Computed values

monoclinic KBiO2 (space group C2/c) was studied in mBJ, where its calculated Eg^dir − Eg (mBJ) equals 0.00 eV. rhombohedral Tl3BiTe3 (space group R3c) was studied in mBJ, where its calculated Eg^dir − Eg (mBJ) equals 0.19 eV. orthorhombic Tl3BaBr5 (space group P212121) was studied in mBJ, where its calculated Eg^dir − Eg (mBJ) equals 0.03 eV. Within mBJ, half-Heusler TiPtSn is found to have a calculated Eg^dir − Eg (mBJ) of 0.61 eV. Within mBJ, KScSe2 (space group R-3m) is found to have a calculated Eg^dir − Eg (mBJ) of 0.47 eV. cubic LiZrIrSn (space group F-43m) was studied in mBJ, where its calculated Eg^dir − Eg (mBJ) equals 0.48 eV. rhombohedral KCd4P3 (space group R-3m) was studied in mBJ, where its calculated Eg^dir − Eg (mBJ) equals 0.00 eV. Within mBJ, tetragonal CsLi3Cd2Te4 (space group I-4m2) is found to have a calculated Eg^dir − Eg (mBJ) of 0.00 eV. hexagonal Cs3PbO3I (space group P63/m) was studied in mBJ, where its calculated Eg^dir − Eg (mBJ) equals 0.00 eV. orthorhombic YAcO2Cl2 (space group Imma) was studied in mBJ, where its calculated Eg^dir − Eg (mBJ) equals 0.11 eV. Si (space group P6122) was studied in mBJ, where its calculated Eg^dir − Eg (mBJ) equals 0.31 eV. Within mBJ, tetragonal NaCuTe (space group P4/nmm) is found to have a calculated Eg^dir − Eg (mBJ) of 0.00 eV. mixed-valence perovskite CsAuI3 was studied in mBJ, where its calculated Eg^dir − Eg (mBJ) equals 0.04 eV. full-Heusler Ba2AuSb was studied in mBJ, where its calculated Eg^dir − Eg (mBJ) equals 0.30 eV. tetragonal bismuth(III) oxyiodide (space group P4/nmm) was studied in mBJ, where its calculated Eg^dir − Eg (mBJ) equals 0.25 eV. Within mBJ, orthorhombic AgCdGaSe3 (space group C2221) is found to have a calculated Eg^dir − Eg (mBJ) of 0.00 eV.